A Si–Ti defect pair (Si_Al–Ti_Al) in wurtzite AlN [P63mc, hexagonal] (charge -1, C1 symmetry, local vibrational mode: the only one, mainly a stretch of N-Si) was studied in HSE06 at r2SCAN's lattice, where its ν_harm equals 971 1/cm.
Within rev-vdW-DF2, the band of the bend of OH bonded to two Hf (the 3rd highest in wavenumber of 4 such; one mode per cell) at the reacting site after the step O-H* + SiH3(NSi2H6) → O-SiH3* + disilazane on hydroxylated m-HfO2(-111) surface (OH coverage: 2.3 nm⁻² terminal, 2.3 nm⁻² bridging) (in-plane cell area of 1.3 nm²) (remark: such values missed their lab check in r2SCAN+rVV10; the product may have lower forms) is found to have a ν̃_harm of 864 1/cm.
A gain peak (mostly the O-H stretch of hydrogen-bonded OH bonded to two Zr) in the infrared difference spectrum (after less before, reacting groups only, field normal to the surface, 20 cm-1 line width) of the step O-H* + HfCl4 → O-HfCl3* + HCl on hydroxylated m-ZrO2(-111) with 4.5 bridging OH/nm² (in-plane cell area of 1.3 nm²) was studied in r2SCAN+rVV10 (remark: such values missed their lab check in r2SCAN+rVV10; the product may have lower forms), where its ν̃_harm equals 3669 1/cm.
Within r2SCAN+rVV10, the band of the rock of CH3 bonded to Si (the higher in wavenumber of 2 such; 2 modes per cell) at the reacting site after the step O-H* + SiMe3(OEt) → O-SiMe2(OEt)* + CH4 on SiO2 (amorphous, surface OH: 4.1 nm⁻²) (in-plane cell area of 1.5 nm²) (remark: such values missed their lab check in r2SCAN+rVV10; one small patch, and a learned potential made the glass; the product may have lower forms) is found to have a harmonic vibrational frequency (intensity-weighted average) of 852 1/cm.
Within HSE06 at r2SCAN's lattice, a vacancy–H defect pair (Vac_Y–H_i) in cubic Y2O3 [Ia-3, cubic] (charge -2, C1 symmetry, local vibrational mode: the highest of 3 found about its light atoms, mainly a stretch of O-H) is found to have a ν_harm of 3670 1/cm.
Within PBEsol at r2SCAN's lattice, Sc on Ga's site next to interstitial N in wurtzite GaN [P63mc] (charge +1, Cs symmetry, local vibrational mode: the highest of 2, mainly a stretch of N-N) is found to have a ν_harm of 1513 1/cm.
Within PBEsol, a P–Si defect pair (P_Ge–Si_Ge) in Ge-I (at the measured lattice, charge +1, C3v symmetry, local vibrational mode: the highest of 3, shared by the defect's Si and P) is found to have a harmonic mode frequency ω (64-site supercell, Brillouin zone sampled at one point) of 382 1/cm.
The band of the symmetric B-H stretch of BH2 bonded to B (one mode per cell) at the reacting site after the step Si-H* + B2H6 → Si-B2H5* + H2 on Si(100)-(2×1), with one H on each dimer atom (1.2 nm² cell) was studied in PBEsol (remark: the product may have lower forms), where its ν̃_harm equals 2511 1/cm.
The band of the skeletal bend at C bonded to O, two Ru and W (mixed with the skeletal bend at Ru bonded to C, O and 9 Ru; the 3rd highest in wavenumber of 3 such; one mode per cell) at the reacting site before the step W(CO)5* → W(CO)4* + CO* (earlier: W(CO)6 dissociates at its bond to CO) on clean Ru(0001) (in-plane cell area of 1.0 nm²) was studied in PBEsol (remark: such values missed their lab check in r2SCAN+rVV10), where its ν̃_harm equals 381 1/cm.
A Si atom occupying an In lattice site (Si_In) in CuAu-type In0.5Ga0.5As (In and Ga in alternate (001) planes (the real alloy is mostly random), charge +1, D2d symmetry, local vibrational mode: the highest of 2) was studied in r2SCAN, where its ν_harm equals 357 1/cm, its harmonic mode frequency ω (64-site supercell, Brillouin zone sampled at one point) equals 361 1/cm and its harmonic frequency with the defect's ²⁸Si replaced by ³⁰Si equals 347 1/cm.
B on In's site next to interstitial H in zinc-blende InP [F-43m] (charge +1, C3v symmetry, local vibrational mode: the 3rd highest of 10, a bend or wag of H across its bond to P, 2-fold degenerate) was studied in r2SCAN, where its ν_harm equals 564 1/cm, its harmonic mode frequency ω (64-site supercell, Brillouin zone sampled at one point) equals 579 1/cm and its ω_harm (defect H → D) equals 420 1/cm.
The band of the antisymmetric W-C stretch of C bonded to O and three W (one mode per cell) at the reacting site after the step Ru(dmbd)(CO)3 → Ru(dmbd)(CO)2* + CO* (dmbd = 2,3-dimethylbutadiene) on clean W(110) (in-plane cell area of 1.1 nm²) was studied in PBEsol (remark: such values missed their lab check in r2SCAN+rVV10; the product may have lower forms), where its ν̃_harm equals 429 1/cm.
Li on Zn's site next to interstitial H in zinc-blende ZnSe [F-43m] (charge 0, C3v symmetry, local vibrational mode: the 2nd highest of 3, 2-fold degenerate) was studied in PBEsol at r2SCAN's lattice (remark: the cell may be too small), where its harmonic mode frequency ω (64-site supercell, Brillouin zone sampled at one point) equals 444 1/cm.
Within r2SCAN+rVV10, the band of the wag of NH2 bonded to two Mo (mixed with the twist of NH2 bonded to two Mo; the higher in wavenumber of 2 such; one mode per cell) at the reacting site after the step N2H4 → NH2* + NH2* (N2H4 dissociates at its N-N bond) on clean Mo(110) (in-plane cell area of 1.1 nm²) (remark: such values missed their lab check in r2SCAN+rVV10; the product may have lower forms) is found to have a ν̃_harm of 761 1/cm and a harmonic wavenumber ν̃ of the deuterated analogue (D instead of H) of 565 1/cm.
Within PBEsol at r2SCAN's lattice, a Ga–Si defect pair (Ga_Hf–Si_Hf) in ordered Hf0.5Zr0.5O2 [Pc, monoclinic] (polar orthorhombic phase, Hf and Zr in alternate (001) planes, charge -1, C1 symmetry, local vibrational mode: the 2nd highest of 3, mainly a stretch of O-Si) (remark: its lab check passed, but had no case like this) is found to have a ν_harm of 852 1/cm.
Within HSE06, an O–Ta defect pair (O_Se–Ta_W) in 2H-WSe2 (2H polytype, at the measured lattice, charge -1, Cs symmetry, local vibrational mode: the highest of 4) is found to have a ν_harm of 531 1/cm.